DFT results

formula & space group & case & functional & remark & result & observed \\
\hline
AuAlS$_{2}$ & P6$_{3}$/mmc & - & r2SCAN & without LO-TO splitting & highest phonon wavenumber at q = 0 (without LO–TO splitting) 505 cm-1 & - \\
Ga4Te3Se & P3m1 & +0.75% shear strain between [0001] and [11-20] & HISS+SOC & - & calculated electronic band gap 1.24 eV & - \\
Ga4Al3PAs6 & R3m & +3% uniaxial strain along [0001] & PBEsol & - & lowest optical-branch frequency at the BZ center (negative for an imaginary mode) 35.92 cm-1 & - \\
Mg$_{2}$YZn$_{3}$ & P4/mmm & - & optB88-vdW & - & volume per atom 18.9 Å³/atom & - \\
SrNb$_{2}$Au$_{2}$ & I4/mmm & - & PBEsol & - & N(E) within ~0.2 eV of E$_{F}$ 1.004 states/eV per atom & - \\
defect stannite cadmium indium telluride & - & - & LDA & - & calculated lowest direct bandgap 0.473 eV & CdIn2Te4 (I-4): smallest direct gap = 1.25 eV \\
ordered Zn$_{0.2}$Cd$_{0.8}$S$_{0.2}$Se$_{0.2}$Te$_{0.6}$ & Cm & - & PBEsol & - & lowest optical-branch frequency at the BZ center (negative for an imaginary mode) 32.24 cm-1 & - \\
Mg$_{3}$Y$_{2}$Sc & P4/mmm & - & r2SCAN & - & volume per atom 26.3 Å³/atom & - \\
HfTaAg & P4/nmm & - & PBEsol & - & resistivity ρ at 300 K 25.2 μΩ·cm & - \\
FrK$_{2}$F$_{3}$ & P-3m1 & -1.2% axial strain in the [0001] direction & HSE06 & - & volume per atom 22.6 Å³/atom & - \\
Y2RuPtZn & Imm2 & - & r2SCAN & - & volume per atom 20.1 Å³/atom & - \\
Bi4P2S3 & P-3m1 & - & PET-MAD-S 1.6+D3(BJ) (machine-learned potential) & without LO-TO splitting & highest phonon wavenumber at q = 0 (without LO–TO splitting) 269 cm-1 & - \\
Sr$_{2}$YSbO$_{6}$ & C2/m & - & optB88-vdW & - & volume per atom 14.5 Å³/atom & - \\
NiRh$_{2}$ & Immm & - & SCAN+rVV10 & - & formation energy 0.05 eV per atom & - \\
La$_{2}$Pd$_{2}$Sn & Immm & - & PBEsol & - & resistivity ρ at 300 K 39.4 μΩ·cm & - \\
Mg$_{2}$S$_{3}$O & P2$_{1}$ & - & HSE06 & doubtful: it includes the strain energy of another functional's geometry & formation energy -1.18 eV per atom & - \\